First-principles data

B3LYP-D4/C-PCM run on 2nd TS of Ga-P scission in GaP wet etching (etchant H3PO4, water solvent, cluster model Ga(OH)2(H2O)-PH2), 3 further explicit waters, etchant at 1 mol/L, a path on which the metal first binds the new group; at this point: 2 H transfers finished: distance between the central Ga and the leaving P = 2.343 Å, magnitude of the imaginary frequency ν‡ = 1119 cm-1
B3LYP-D4/C-PCM run on first intermediate in the cleavage of the Ga–P bond of the GaP cluster model Ga(OH)2(H2O)-PH2 by HF in aqueous solution, no further explicit waters, etchant at 1 mol/L, a path on which the metal first binds the new group; at this point: with the bond whole and a new group other than water on the metal finished: distance between the central Ga and the leaving P = 2.324 Å, Ga-F bond length (entering group) = 1.837 Å, angle between the newly formed bond and the leaving-group bond = 116 °
B3LYP-D4/C-PCM run on the intermediate in the aqueous cleavage of the Ga-P bond of Ga(OH)2(H2O)-PH2 (a cluster model of GaP) by OH⁻, 6 further explicit waters, etchant at 1 mol/L, hydrolysis; at this point: with the bond broken and no new group other than water on the metal finished: distance between the central Ga and the leaving P = 4.227 Å
B3LYP-D4/C-PCM run on GaCl2(H2O)-PH2 in an aqueous medium, initial state, bond at the dash not yet attacked finished: distance between the central Ga and the leaving P = 2.327 Å